Q: What does r²SCAN-D4//ωB97X-D3(BJ) give for the dissociative attachment of a free electron to SiH₂(NCO) (gas phase, products SiH(NCO)⁻ and H) (remark: not checked against measurements)?
A: The thermochemical reaction threshold ΔE(0 K) is 1.36 eV.

Task: estimate the r²SCAN+rVV10 result for HF adsorbed on dried amorphous SiO2, with strained, exposed Si and 1.4 free OH per nm² (coverage 0.69 per nm², intact) (remark: one small patch, and a learned potential made the glass; the surface is metastable, as it has a lower form).
Answer: shortest H···O hydrogen-bond distance (adsorbate F-H donor) 1.62 Å and largest change in F-H bond length on adsorption 0.038 Å

Task: estimate the PBEsol result for the Σ = 5 (210) symmetric tilt boundary about [001] in fcc iridium decorated with substitutional thorium (one Th atom per 0.17 nm² of boundary, pulled along its normal at 0 K with the lateral lattice held, 30-site bicrystal 3.9 Å across at its narrowest with boundaries 13 Å apart) (remark: not checked against measurements; the clean boundary gave way in part first, so it may depend much on the loading steps).
Answer: relative difference in ideal tensile strength (segregated minus clean boundary) -29.7 %

Q: What does transition-state theory on HSE06-D3(BJ)//r²SCAN+rVV10 give for the reaction O-H* + Hf(NMe2)4 → O-Hf(NMe2)3* + HNMe2 (Hf(NMe2)4 = tetrakis(dimethylamido)hafnium) at a full inhibitor layer of bis(dimethylamino)dimethylsilane (bound by SiMe2(NMe2)2 + H* → SiC4H12N* + C2H7N; 1.8 per nm²), less one molecule per cell, on a-Al₂O₃ with an OH site density of 7.2 sites/nm² (1.11 nm² cell, gas at 10 Pa) (remark: not checked against measurements; one patch of a glass that a learned potential made; the slab has a lower form; with estimated vibrations)?
A: The log10 of the reaction probability at 250 °C is 0.0.

Task: estimate the HSE06 on r²SCAN+rVV10 geometries result for yttrium-substituted ZrO₂ in the ferroelectric o-phase (Pca21) with a cation doping level of 6.25%, a compensating vacancy concentration of 1.56% of O sites and sequential dopant filling of adjacent (001) cation layers (stress-free, Zr30Y2O63 cell, lowest unconstrained path found for polarization reversal in 32 formula units).
Answer: calculated energy gap (at the transition state) 5.5 eV

Q: What does LAK on r²SCAN geometries give for an In atom (bonded to 6 O at 2.10 to 2.42 Å) in amorphous In-Ga-Zn-O (In:Ga:Zn = 1:2:1) (defect-free, quenched sample 3) (remark: such values missed their lab check, which had only other elements; a learned potential made the glass; the sign means little, as η is near 1)?
A: The ¹¹⁵In C_Q is 94 MHz.

Q: What does transition-state theory on r²SCAN+rVV10 give for the reaction Si3H8(g) → SiH(SiH3)2* + H* (dissociative adsorption) at neighbouring atoms of two dimers in one row (bare Si and bare Si) on clean Si(001)-(2×1) (2.36 nm² cell) (remark: this method missed its lab check on barriers; a barrierless path may exist; a state with two lone dangling bonds may have a lower, spin-polarized form)?
A: The base-10 logarithm of the rate constant (s⁻¹) at 800 °C, with the adsorbed state as the initial state is 10.8 and the base-10 logarithm of the rate constant (s⁻¹) at 1000 °C, with the adsorbed state as the initial state is 11.1.

Q: What does r2SCAN give for a Ga atom (bonded to 5 O; 3.69 Å from the defect) at an O vacancy (charge 0; the missing O was bonded to 1 In, 2 Ga and 1 Zn; nearest metals In at 1.6 Å, Zn at 2.0 Å, Ga at 2.3 Å, Ga at 2.5 Å and Ga at 2.8 Å) in amorphous-phase InGaZnO₄ (remark: not checked against measurements; a learned potential made the glass; with the core hole its sign may differ)?
A: The Ga 1s XPS binding energy shift (initial-state approximation) referenced to the mean of all Ga sites in the defect-free film is 0.09 eV and the initial-state ΔBE(Ga 1s) vs. the same atom without the defect is 0.03 eV.

Q: What does binary-encounter-Bethe (BEB) theory on Hartree-Fock orbitals with an ωB97M-V threshold give for gaseous ZrOBr (name: bromooxozirconium) (remark: not checked against measurements; Hartree-Fock's electronic state may differ from DFT's)?
A: The ionization rate constant Kiz for Maxwellian electrons at Te = 2 eV is 7e-16 m³/s, the ionization rate constant Kiz for Maxwellian electrons at Te = 3 eV is 4e-15 m³/s, the ionization rate constant Kiz for Maxwellian electrons at Te = 5 eV is 2e-14 m³/s and the ionization rate constant Kiz for Maxwellian electrons at Te = 10 eV is 8.7e-14 m³/s.

Task: estimate the B3LYP-D4/C-PCM result for the second transition state in the aqueous cleavage of the Si-H bond of SiHF2-H by OH⁻ (3 further explicit waters, etchant at 1 mol/L, associative path; at this point: Si-H breaks).
Answer: interatomic distance r(Si-H) for the bond to the departing group 2.670 Å and magnitude of the imaginary wavenumber 270 1/cm

Q: What does r²SCAN+rVV10 give for the reaction Mo(NtBu)2(NMe2)2 → Mo(NtBu)2(NMe2)* + NMe2* (Mo(NtBu)2(NMe2)2 = bis(tert-butylimido)bis(dimethylamido)molybdenum) at a full inhibitor layer of aniline (bound by aniline → C6H6N* + ½ H2; 2.6 per nm²) on Mo (110), bare (1.54 nm² cell) (remark: not checked against measurements; from a constrained structure, not a true saddle)?
A: The transition-state energy referenced to the reactants at infinite separation is 2.62 eV, the transition-state energy relative to the adsorbed state is 3.57 eV and the ΔETS = ETS(with inhibitor) − ETS(without inhibitor), best site on each surface is 7.28 eV.

Task: estimate the RPBE//rev-vdW-DF2 result for CNH adsorbed on Si-terminated NbSi2(10-12) (remark: the same calculation in rev-vdW-DF2 missed its lab check).
Answer: ΔE_form with CH₄, NH₃ and H₂ gases as the energy reference 1.95 eV

Q: What does optB88-vdW//rev-vdW-DF2 give for SiCl₂F₂(ads) → SiClF₂(ads) + Cl(ads) on C54-TiSi₂(131) (Si/Ti termination, a < b < c) (remark: not checked against measurements)?
A: The reaction energy for separately adsorbed reactants and products is -2.21 eV.

Q: What does PBEsol on r²SCAN+rVV10 geometries give for a tetragonal BaTiO₃(001) thin film (space group P4mm) with iridium (001) top and bottom electrodes shorted together (17 cation planes thick, ending in BaO, fcc Ir strained to fit the film, abrupt single-domain model) (remark: the same calculation in HSE06 missed its lab check; carriers spilled into the film in r2SCAN+rVV10, so barriers and fields reflect a pinned band edge, not the interface)?
A: The electron barrier Φe at the interface with negative bound polarization charge is -0.30 eV, the Φn (P pointing toward the interface) is 0.60 eV, the hole Schottky barrier height with polarization pointing away from the interface is 2.14 eV and the Φp (P pointing toward the interface) is 1.24 eV.

Q: What does r²SCAN-D4//PBE0-D3(BJ) give for the gas-phase reaction Ga(OEt)3 → Ga(OH)(OEt)2 + C2H4 (remark: not checked against measurements)?
A: The ΔH_rxn at 298 K is 59.6 kJ mol⁻¹.

Task: estimate the HSE06 on r²SCAN geometries result for an In atom (bonded to 6 O; 3.63 Å from the defect) at an O vacancy (charge 0; the missing O was bonded to 1 Ga and 2 Zn; nearest metals Ga at 1.6 Å, Zn at 1.7 Å, Zn at 1.7 Å, Zn at 3.0 Å and Zn at 3.2 Å) in amorphous In-Ga-Zn-O (In:Ga:Zn = 5:1:3) (remark: such values missed their lab check, which had only other elements; a learned potential made the glass).
Answer: ¹¹⁵In C_Q 259 MHz

Q: What does r²SCAN+rVV10 on rescaled rev-vdW-DF2 geometries give for Cl in place of one Mo atom 3.1 Å below the Si-terminated tetragonal MoSi2(112) surface (Cl relaxes off the site) (remark: the same calculation in rev-vdW-DF2 missed its lab check on pure metals)?
A: The ΔE for host + HCl(g) → host with Cl replacing one Mo + ½ H₂(g) + Mo(s) is 6.10 eV and the energy change on moving the impurity to this site from an equivalent site 5.0 Å below the surface is -1.04 eV.

Q: What does HSE06 give for germanium incorporated on the zirconium sublattice in m-zirconia (charge +1, spin 1/2, about C1 symmetry, nucleus: Zr with 7 O at 2.03 to 2.22 Å, 2.21 Å from the atom with the most spin) (remark: the isotropic part is numerically unsure by about 3 MHz; the isotropic part lacks core polarization)?
A: The ⁹¹Zr isotropic hyperfine coupling constant is 9.57 MHz.

Q: What does r²SCAN+rVV10 give for the reaction N(surface) + 3/2 F2(g) → 3 F(surface) + 1/2 N2(g) on (0001) surface of β-Si₃N₄ at initial F and NH coverages of 6.0 and 6.0 nm⁻², respectively, after substitution of 3 F for each of 2.0 N atoms per nm² (1.50 nm² cell) (remark: not checked against measurements; a rebuilt layer, which a real surface needn't reach)?
A: The integral reaction energy at this coverage, averaged from zero coverage is -10.11 eV.

Q: What does LAK on r²SCAN geometries give for an O atom (bonded to 2 In and 1 Zn; 2.62 Å from the defect) at an O vacancy holding two H (charge +2; as one H on metal and a hydroxyl; the missing O was bonded to 2 Ga and 1 Zn; nearest metals Ga at 1.8 Å, Zn at 1.9 Å, Ga at 2.0 Å, Ga at 3.2 Å and Ga at 3.4 Å) in amorphous In-Ga-Zn-O (In:Ga:Zn = 1:1:4) (remark: such values missed their lab check; a learned potential made the glass)?
A: The ¹⁷O C_Q is 4.00 MHz.

Task: estimate the PBEsol + transition-state theory with r²SCAN vibrations result for palladium monosilicide [Pnma, orthorhombic] (stoichiometric crystal) (remark: the same calculation in r2SCAN missed its lab check on diffusion in compounds; a lower path may exist).
Answer: Ea of the net-transport (non-tracer) diffusivity of Pd along b at 300 °C 2.53 eV, lg D of Pd parallel to b at 100 °C, mass-transport diffusivity rather than tracer diffusivity, D in cm² s⁻¹ -35.8, lg D of Pd parallel to b at 300 °C, mass-transport diffusivity rather than tracer diffusivity, D in cm² s⁻¹ -23.9 and lg D of Pd parallel to b at 400 °C, mass-transport diffusivity rather than tracer diffusivity, D in cm² s⁻¹ -20.6

Q: What does transition-state theory on r²SCAN+rVV10 give for the reaction Mo(C6H6)2 → Mo(C6H6)* + C6H6* at a full inhibitor layer of acetic acid (bound by AcOH → C2H3O2* + ½ H2; 7.4 per nm²), less one molecule per cell, on W (110), bare (1.48 nm² cell, gas at 10 Pa) (remark: not checked against measurements; a lower path may exist; a surface atom is drawn up, over an unknown barrier; from a constrained structure, not a true saddle; the inhibitors move aside, over an unknown barrier; with estimated vibrations)?
A: The log10(ν / s⁻¹) of the reaction out of the adsorbed state at 250 °C is 11.0 and the common logarithm of the forward reaction rate coefficient (per second, from the adsorbed state) at 250 °C is -72.1.

Q: What does RPBE//PBE0-D3(BJ) give for the gas-phase reaction HMe-amd → CH3NC(CH3)NCH2 + H2 (HMe-amd: N,N'-dimethylacetamidine) (remark: not checked against measurements)?
A: The ΔrH(298 K) is 110.7 kJ mol⁻¹.

Task: estimate the r²SCAN+rVV10 result for a top Hf atom (originally bonded to 5 F and 1 O) carrying 3 HCOO (the surface has 3 F fewer) on a-HfO₂ with 6.7 F/nm² (1.19 nm² cell) (remark: a state may be metastable; one patch of a glass that a learned potential made; the surface is metastable, as it has a lower form).
Answer: Hf Bader charge 2.81 e, total ligand charge from Bader analysis -2.21 e, outward relaxation of the Hf atom 0.07 Å, shortest bond length between the Hf atom and the surface 1.94 Å and number of remaining Hf–surface bonds 4

Q: What does HSE06 on r²SCAN geometries give for a Ga atom (with a share of the trapped electrons; neighbours O at 1.81, 1.85 and 1.93 Å; nearest metal In at 2.67 Å; 1.91 Å from the defect) at an O vacancy (charge 0; the missing O was bonded to 3 In and 1 Ga; nearest metals In at 1.8 Å, Ga at 1.9 Å, In at 2.6 Å, In at 3.4 Å and In at 3.6 Å) in amorphous In-Ga-Zn-O (In:Ga:Zn = 2:1:1) (remark: such values missed their lab check; a learned potential made the glass)?
A: The ⁷¹Ga quadrupole coupling constant (C_Q) is 16.2 MHz and the η (EFG) is 0.68.

Q: What does LAK on r²SCAN geometries give for Sb-doped ZnO (P63mc, 6.25% of Zn sites substituted, 2.6×10²¹ cm⁻³) (periodic array of neutral dopants, at the undoped r2SCAN lattice, site symmetry 1, no spin-orbit coupling) (remark: not checked against measurements; another form is close in energy, and other methods may prefer it)?
A: The mean energy of the Sb p level in the conduction band (above the valence band edge) is 4.19 eV, the bottom of the Sb p level in the conduction band (above the valence band edge) is 3.24 eV, the top of the Sb p level in the conduction band (above the valence band edge) is 5.69 eV, the filling of the Sb p level in the conduction band is 0.0 % and the share on Sb of the Sb p level in the conduction band is 35 %.

Q: What does r2SCAN give for a suspended (110)-oriented film, 3.98 nm in thickness, of tantalum [Im-3m, cubic] (17 atomic layers, 300 K, current along [1-1-1], by projection on atomic spheres)?
A: The G_layer/G_total (ballistic, layer 7 from the top) is 6.2 %, the G_layer/G_total (ballistic, layer 8 from the top) is 6.2 % and the G_layer/G_total (ballistic, layer 9 from the top) is 6.1 %.

Task: estimate the PBEsol result for rock-salt MgO with 1 Be for Mg in 16 formula units ((111) film at +1% biaxial strain, space group Cm) (remark: not checked against measurements).
Answer: calculated energy gap 4.3 eV

Q: What does HSE06 ΔSCF give for an Al atom (bonded to 5 O at 1.79 to 1.98 Å; 0.8 Å into the amorphous Al2O3 from the interface) in a stack of a-Al₂O₃-coated a-In₃GaZn₂O₈ (remark: atoms' shifts narrowly missed their lab check; one small model of the interface; the frozen core made Al's shifts 12% off in test molecules)?
A: The Al 2p chemical shift from the average binding energy in the bulk-like region of the amorphous Al₂O₃ is 0.30 eV.

Q: What does HSE06 on r²SCAN geometries give for an O atom (neighbours Ga at 1.86 Å (which has 4 O), In at 2.06 Å (5 O), In at 2.17 Å (3 O); 3.22 Å from the defect) at an O vacancy (charge 0; the missing O was bonded to 3 In; nearest metals In at 1.4 Å, In at 2.1 Å, In at 2.2 Å, In at 3.2 Å and In at 3.6 Å) in amorphous In-Ga-Zn-O (In:Ga:Zn = 10:1:1) (remark: such values missed their lab check; a learned potential made the glass)?
A: The ¹⁷O C_Q is 6.25 MHz and the η (EFG) is 0.36.

Q: What does harmonic transition-state theory on r²SCAN+rVV10//rev-vdW-DF2 give for the reaction CH2NH* → CHNH* + H* on Al-terminated Al3Ta(110) (remark: the same calculation in rev-vdW-DF2 missed its lab check on barriers)?
A: The log10 kf(200 °C) in s⁻¹ is 3.2, the log10 kf(300 °C) in s⁻¹ is 4.9, the log10 kf(400 °C) in s⁻¹ is 6.2 and the log10 of the reactive sticking coefficient at 300 °C is 0.0.

Task: estimate the r2SCAN result for V_Cu at the maximum of the generalized stacking fault energy curve for 1/6[11-2] slip on (111) in copper [Fm-3m, cubic] (remark: not checked against measurements).
Answer: segregation energy at the site closest to the fault plane (negative = bound) -0.059 eV